DFT results

V2CaO6 (C2/m) / GW (G0W0@r2SCAN) / calculated energy band gap 5.13 eV
KSi2N3 (Cmc21) / HSE06 hybrid DFT / calculated energy band gap 5.07 eV